| formula | system | functional | remark | result |
|---|---|---|---|---|
| CHNH$_2$(a) → CHNH(a) + H(a) on the Cu(111) facet | - | rev-vdW-DF2 | - | nitrogen-hydrogen distance in the activated complex (bond being broken) 1.63 Å; absolute value of the transition-state imaginary frequency, frozen slab 1007 1/cm; net Bader charge of the adsorbate at the transition state -0.28 e; zero-point energy correction to the forward activation energy -0.23 eV |
| reaction HMe-amd* → Me-amd* + H* on Rh(111) | HMe-amd: N,N'-dimethylacetamidine, Me-amd: N,N'-dimethylacetamidinate | rev-vdW-DF2 | - | nitrogen-hydrogen distance in the activated complex (bond being broken) 1.48 Å; absolute value of the transition-state imaginary frequency, frozen slab 872 1/cm; net Bader charge of the adsorbate at the transition state -0.08 e; zero-point energy correction to the forward activation energy -0.21 eV |
| reaction Ta((CH3)3CN)(NH2)* → Ta((CH3)3CNH)(NH)* on N-terminated ε-TaN(10-11) | - | rev-vdW-DF2 | - | nitrogen-hydrogen distance in the activated complex (bond being broken) 1.33 Å; N-H separation at the saddle point for the nascent bond 1.29 Å; absolute value of the transition-state imaginary frequency, frozen slab 1604 1/cm; net Bader charge of the adsorbate at the transition state 0.13 e; zero-point energy correction to the forward activation energy -0.14 eV |
| dissociation of adsorbed Mo(NH)I$_2$ into adsorbed MoNI$_2$ and H on Mo/N-terminated β-Mo$_2$N(001) | - | rev-vdW-DF2 | - | nitrogen-hydrogen distance in the activated complex (bond being broken) 1.39 Å; absolute value of the transition-state imaginary frequency, frozen slab 1282 1/cm; net Bader charge of the adsorbate at the transition state -1.21 e; zero-point energy correction to the forward activation energy -0.18 eV |
| CH$_3$CH(CH$_3$)NH$_2$(ads) → CH$_3$CH(CH$_3$)NH(ads) + H(ads) on Al-terminated θ-phase CuAl$_2$(001) | - | rev-vdW-DF2 | - | nitrogen-hydrogen distance in the activated complex (bond being broken) 1.58 Å; absolute value of the transition-state imaginary frequency, frozen slab 1141 1/cm; net Bader charge of the adsorbate at the transition state -1.19 e; zero-point energy correction to the forward activation energy -0.23 eV |
| Hf(NH$_2$)I$_2$*-to-Hf(HI)(NH)I* step over the Hf/N-terminated HfN(100) facet | - | rev-vdW-DF2 | the program warned about an electronic state | nitrogen-hydrogen distance in the activated complex (bond being broken) 2.53 Å; I-H separation at the saddle point for the nascent bond 1.64 Å; absolute value of the transition-state imaginary frequency, frozen slab 310 1/cm; net Bader charge of the adsorbate at the transition state -0.55 e; zero-point energy correction to the forward activation energy -0.19 eV |
| elementary step CHNH* → HCN* + H* on the Si-terminated (210) surface of TiSi (cell with b < c < a) | - | rev-vdW-DF2 | - | nitrogen-hydrogen distance in the activated complex (bond being broken) 1.46 Å; absolute value of the transition-state imaginary frequency, frozen slab 1307 1/cm; net Bader charge of the adsorbate at the transition state -1.88 e; zero-point energy correction to the forward activation energy -0.22 eV |
| surface decomposition of CH$_3$NH$_2$* to CH$_3$NH* + H* on the Si termination of NbSi$_2$(10$\bar{1}$2) | - | rev-vdW-DF2 | - | nitrogen-hydrogen distance in the activated complex (bond being broken) 1.49 Å; absolute value of the transition-state imaginary frequency, frozen slab 1148 1/cm; net Bader charge of the adsorbate at the transition state -0.62 e; zero-point energy correction to the forward activation energy -0.23 eV |
| the reaction NH* + O* → OH* + N* on W(110) | - | rev-vdW-DF2 | - | nitrogen-hydrogen distance in the activated complex (bond being broken) 1.38 Å; H-O separation at the saddle point for the nascent bond 1.21 Å; absolute value of the transition-state imaginary frequency, frozen slab 1507 1/cm; net Bader charge of the adsorbate at the transition state -1.96 e; zero-point energy correction to the forward activation energy -0.12 eV |
| surface decomposition of CHNH* to HCN* + H* on the Si termination of NiSi$_2$(111) | - | rev-vdW-DF2 | - | nitrogen-hydrogen distance in the activated complex (bond being broken) 1.44 Å; absolute value of the transition-state imaginary frequency, frozen slab 1403 1/cm; net Bader charge of the adsorbate at the transition state -1.55 e; zero-point energy correction to the forward activation energy -0.15 eV |
| the reaction CH2CHNH2* → CH2CHNH* + H* on Al/Ni-terminated NiAl(110) | - | rev-vdW-DF2 | - | nitrogen-hydrogen distance in the activated complex (bond being broken) 1.54 Å; absolute value of the transition-state imaginary frequency, frozen slab 829 1/cm; net Bader charge of the adsorbate at the transition state -0.82 e; zero-point energy correction to the forward activation energy -0.23 eV |
| NH$_3$(ads) → NH$_2$(ads) + H(ads) on Ir(111) at a F precoverage of 7.8 nm⁻² | 1.03 nm² cell | rev-vdW-DF2 | - | nitrogen-hydrogen distance in the activated complex (bond being broken) 1.66 Å; absolute value of the transition-state imaginary frequency, frozen slab 974 1/cm; net Bader charge of the adsorbate at the transition state 0.13 e; zero-point energy correction to the forward activation energy -0.26 eV |
| reaction NH* + O* → OH* + N* on Mo(321) | - | rev-vdW-DF2 | - | nitrogen-hydrogen distance in the activated complex (bond being broken) 1.37 Å; H-O separation at the saddle point for the nascent bond 1.20 Å; absolute value of the transition-state imaginary frequency, frozen slab 1369 1/cm; net Bader charge of the adsorbate at the transition state -1.85 e; zero-point energy correction to the forward activation energy -0.12 eV |
| NH$_2$NH(ads) → NHNH(ads) + H(ads) on Ru(0001) at an O precoverage of 11.8 nm⁻² | 1.02 nm² cell | rev-vdW-DF2 | - | nitrogen-hydrogen distance in the activated complex (bond being broken) 1.58 Å; absolute value of the transition-state imaginary frequency, frozen slab 731 1/cm; net Bader charge of the adsorbate at the transition state -0.24 e; zero-point energy correction to the forward activation energy -0.23 eV |
| reaction NH* + O* → OH* + N* on Ni/Si-terminated NiSi(010) (axes b < a < c) | - | rev-vdW-DF2 | - | nitrogen-hydrogen distance in the activated complex (bond being broken) 1.35 Å; H-O separation at the saddle point for the nascent bond 1.24 Å; absolute value of the transition-state imaginary frequency, frozen slab 1483 1/cm; net Bader charge of the adsorbate at the transition state -2.78 e; zero-point energy correction to the forward activation energy -0.14 eV |
| the reaction Ti(CH3)(NH3)Cp2* → Ti(CH3)(NH2)Cp2* + H* on N/Ti-terminated TiN(100) | - | rev-vdW-DF2 | - | nitrogen-hydrogen distance in the activated complex (bond being broken) 1.39 Å; absolute value of the transition-state imaginary frequency, frozen slab 1226 1/cm; net Bader charge of the adsorbate at the transition state 0.06 e; zero-point energy correction to the forward activation energy -0.15 eV |